Simulation summary

Ti3O5 (space group C2/m), (010) surface / r²SCAN / surface energy 0.93 J/m2
CoNiGa2Ge (space group P3m1) / PBEsol / shear modulus 70 GPa / Young's modulus 180 GPa
Tm2V2O7 (space group P21) / r2SCAN+U / formation energy -3.26 eV/atom
Cs2Sn2O3 (space group I213) / HSE06 / computed band gap 2.21 eV
Hf2Ta4C5 (space group C2/m), Cu as a dilute alloying solute / r²SCAN / heat of solution of Cu 3.62 eV / heat of solution of Cu at saturation 3.62 eV / change of volume by one atom of Cu 8.6 Å³ / excess of the heat at saturation over that from the element 0.00 eV
U2GeSe (space group C2/c), (22-1) surface / r2SCAN+D4 / work function 3.40 eV
Ga2P2HF (space group Pmn21) / r2SCAN+rVV10 / net magnetic moment 0.00 μB/atom
BeSnP2 (space group P-4m2), (110) surface / the study of adsorption in HSE06 (starting from r2SCAN+rVV10's structures) / adsorption energy of CO by HSE06 -0.47 eV
Ag3CrF6 (space group C2/c) / r²SCAN / shear modulus 13 GPa / Young's modulus 36 GPa
Ag3VSe4 (space group P-43m) / r²SCAN / electronic permittivity by r2SCAN 6.25
KScSe2 (space group C2/c) / HSE06 / computed least direct gap 3.12 eV / computed band gap with spin-orbit coupling 3.07 eV / density 3.11 g/cm³ / energy above competing phases 146 meV/atom
Hf2Ru4SnSi (space group P4/mmm) / r²SCAN / net magnetic moment 0.00 μB/atom